First-principles data

β-Ti$_3$Au (+0.8% biaxial strain in the (001) plane) was studied in EAM (force field), where its lowest q = 0 optical phonon frequency ν$_{opt}$ (minus sign if imaginary) equals 53.48 cm⁻¹.
Within GGA-PBE, ordered W$_{0.5}$Mo$_{0.5}$N (P6$_3$/mmc) is found to have a cell volume per atom of 10.2 Å³/atom.
Within DFT-LDA, Na$_3$Pb$_2$ (C2/m) (+3% shear strain between [001] and [010]) is found to have a strain energy of 0.965 meV/atom and a shear stress σ$_s$ of 0.347 GPa.
Within GGA-PBEsol, Ca3CS (Pm-3m) is found to have a lowest q = 0 optical phonon frequency ν$_{opt}$ (minus sign if imaginary) of -105.8 cm⁻¹.
Within GGA-PBEsol, Ge$_3$Si$_{11}$ (R3m) (+1% uniaxial strain along [0001], other dimensions held) is found to have a mean distance to the closest neighbouring atom of 2.374 Å, a shortest center-to-vertex distance in the Ge coordination polyhedron of 2.386 Å and a maximum first-shell Ge–neighbour separation r$_{max}$ of 2.463 Å.
MgHfZr2 (Pmm2) was studied in SCAN (remark: doubtful), where its mean Fermi velocity ⟨v$_F$⟩ equals 2.023 10⁵ m/s.
Within PBE+U, CdNiF$_4$ (I4/mcm) is found to have a cell volume per atom of 12.7 Å³/atom.
Within GGA-PBEsol, CoNi2Si6 (Immm) (+2% uniaxial strain along [100]) is found to have a maximum first-shell Si–neighbour separation r$_{max}$ of 2.334 Å.